ZrNbZn (I4mm) was studied in PET-MAD-S 1.6 (machine-learned potential) (remark: without LO-TO splitting), where its highest optical phonon frequency at Γ equals 204 cm⁻¹.
Within HSE06, Ca3GaO (Pm-3m) ((001) biaxial strain, ε = -0.8%) (remark: without LO-TO splitting) is found to have a highest optical phonon frequency at Γ of 306 cm⁻¹.
Cu2Ga2Se3S (C2) (pressure: 4 GPa) was studied in PET-OMat-S+D3(BJ) (machine-learned potential) (remark: without LO-TO splitting), where its highest optical phonon frequency at Γ equals 354 cm⁻¹.
In the lab, unstrained HfO2 (monoclinic, P21/c) shows a highest zone-centre phonon of 774 cm⁻¹ (highest Raman-active mode, Raman spectroscopy). HfO2 (Pca2_1) (+0.5% [100] uniaxial strain) was studied in r2SCAN (remark: without LO-TO splitting), where its highest optical phonon frequency at Γ equals 741 cm⁻¹.
pyrochlore Lu2V2O7 (pressure: 6 GPa) was studied in PBEsol (remark: without LO-TO splitting), where its highest optical phonon frequency at Γ equals 682 cm⁻¹.
Within PBEsol, Cu2InGaTe4 (I-42m) (+1% biaxial strain in the (001) plane) (remark: without LO-TO splitting) is found to have a highest optical phonon frequency at Γ of 210 cm⁻¹.
YZnSn2 (P4/nmm) ((001) biaxial strain, ε = +0.5%) was studied in PBEsol (remark: without LO-TO splitting), where its highest optical phonon frequency at Γ equals 183 cm⁻¹.
Pd2In2Sn (P-3m1) was studied in PBEsol (remark: without LO-TO splitting), where its highest optical phonon frequency at Γ equals 182 cm⁻¹.